Computed values

1. Zr3TaC2N2 (R-3m), (11-20) surface, 4.8 Å film: r2SCAN+SOC (remark: doubtful: it includes the strain energy of another functional's geometry) surface energy σ 3.29 J/m²
2. In$_{6}$PSb$_{5}$ (C2), (100) surface plane, 6.8-Å-thick slab: r2SCAN meta-GGA surface energy σ 0.48 J/m²
3. HfCoGe$_{2}$ (P4/nmm), (101) surface plane, 10.4-Å-thick slab: r2SCAN+rVV10 surface energy σ 1.97 J/m²
4. Y$_{4}$CoPd (C2/c), (001) surface plane, 10.2-Å-thick slab: HSE06 hybrid DFT (remark: doubtful: it includes the strain energy of another functional's geometry) surface energy σ 1.07 J/m²
5. AgIn$_{3}$ (P-6m2), (11-20) surface plane, 9.7-Å-thick slab: AM05 (remark: doubtful: it includes the strain energy of another functional's geometry) surface energy σ 0.40 J/m²
6. MgZrN2 (I41/amd), (101) surface, 16.0 Å film: PET-OMAD-S (machine-learned potential) surface energy σ 1.71 J/m²
7. Mg2C3 (Pnnm), (001) surface, 9.3 Å film: PET-MAD-S 1.6 (machine-learned potential) surface energy σ 1.13 J/m²
8. TaRhCoZn (F-43m), (110) surface plane, 4.2-Å-thick slab: optPBE-vdW (remark: doubtful: it includes the strain energy of another functional's geometry) surface energy σ 1.88 J/m²
9. MgTaIrZn (F-43m), (110) surface plane, 13.3-Å-thick slab: DFT-LDA (remark: doubtful: it includes the strain energy of another functional's geometry) surface energy σ 2.01 J/m²
10. SrAgAl2Si (Imm2), (100) surface, 8.4 Å film: HISS+SOC (remark: doubtful: it includes the strain energy of another functional's geometry) surface energy σ 1.06 J/m²
11. Ca$_{3}$Al$_{2}$Si$_{2}$ (Immm), (100) surface plane, 10.2-Å-thick slab: BLYP (remark: doubtful: it includes the strain energy of another functional's geometry) surface energy σ 0.92 J/m²
12. AlB2-type CrB2 (P6/mmm), (10-11) surface, 5.8 Å film: HSE06 hybrid DFT (remark: doubtful: it includes the strain energy of another functional's geometry) surface energy σ 2.66 J/m²
13. HfZr$_{2}$Rh$_{3}$ (Immm), (001) surface plane, 14.9-Å-thick slab: GGA-PBEsol surface energy σ 1.70 J/m²
14. V$_{3}$Cr (P4/mmm), (110) surface plane, 4.1-Å-thick slab: HSE06 hybrid DFT (remark: doubtful: it includes the strain energy of another functional's geometry) surface energy σ 2.97 J/m²
15. Ti4MoIr5 (P4/mmm), (101) surface, 8.5 Å film: N12 (remark: doubtful: it includes the strain energy of another functional's geometry) surface energy σ 2.79 J/m²
16. Ba$_{4}$SbBr$_{5}$ (C2/m), (110) surface plane, 4.7-Å-thick slab: PET-OMAD-S (machine-learned potential) surface energy σ 0.25 J/m²